First-principles data

| formula | space group | case | theory | remark | result |
|---|---|---|---|---|---|
| TaNb6C3N4 | Cm | Cl substituting for N (site 4 of 4), 1 in 12 | HSE06 | - | density of electronic states g(E) within roughly 0.4 eV on either side of the Fermi level 0.355 states/eV per atom |
| Yb5Sn3 | I4/mcm, #140 | neutral vacant tin site (10-fold site), supercell of 32 atoms | v2-sregTM | doubtful | density of electronic states g(E) within roughly 0.4 eV on either side of the Fermi level 0.550 states/eV per atom |
| TiRh7 | Fm-3m | Zr substituting for Ti, 1 in 4 | r2SCAN+SOC | - | density of electronic states g(E) within roughly 0.4 eV on either side of the Fermi level 0.960 states/eV per atom |
| Au3Ga2Al | Pmmn, #59 | - | PBEsol | - | density of electronic states g(E) within roughly 0.4 eV on either side of the Fermi level 0.288 states/eV per atom |
| D022 VAl3 | I4/mmm, #139 | aluminum-site beryllium (site 2 of 2), substitution level 1/27 | r2SCAN+SOC | - | density of electronic states g(E) within roughly 0.4 eV on either side of the Fermi level 0.293 states/eV per atom |
| Ti3Zn2Ga | C2/m, #12 | gallium-site aluminum, substitution level 1/6 | r2SCAN | - | density of electronic states g(E) within roughly 0.4 eV on either side of the Fermi level 0.842 states/eV per atom |
| TiNb5C3 | R3, #146 | neutral vacant niobium site (site 3 of 3), supercell of 36 atoms | HSE12 | - | density of electronic states g(E) within roughly 0.4 eV on either side of the Fermi level 0.388 states/eV per atom |
| Cr2GaC MAX phase | P6_3/mmc, #194 | chromium-site cobalt, substitution level 1/16 | PBEsol | - | density of electronic states g(E) within roughly 0.4 eV on either side of the Fermi level 0.878 states/eV per atom; spin polarization near EF 2.31 %; total spin magnetic moment of the cell 2.765 μB; maximum site-projected spin moment 0.693 μB |
| ScFeCo2C | P4/mmm | - | LDA | - | density of electronic states g(E) within roughly 0.4 eV on either side of the Fermi level 0.790 states/eV per atom; spin polarization near EF -22.59 %; maximum site-projected spin moment 0.457 μB |
| Ti3Ta2NbRu6 | I4/mmm, #139 | neutral antisite niobium on the tantalum sublattice, supercell of 24 atoms | PBEsol | - | density of electronic states g(E) within roughly 0.4 eV on either side of the Fermi level 1.110 states/eV per atom |
| Co7Al | Fm-3m, #225 | cobalt-site rhodium (next to 12 Co), substitution level 1/28 | HISS | - | density of electronic states g(E) within roughly 0.4 eV on either side of the Fermi level 0.248 states/eV per atom; spin polarization near EF -3.36 %; total spin magnetic moment of the cell 44.39 μB; maximum site-projected spin moment 1.827 μB |
| LaAgIn5 | P4/mmm, #123 | neutral indium self-interstitial, supercell of 28 atoms | MS0 | - | density of electronic states g(E) within roughly 0.4 eV on either side of the Fermi level 0.421 states/eV per atom |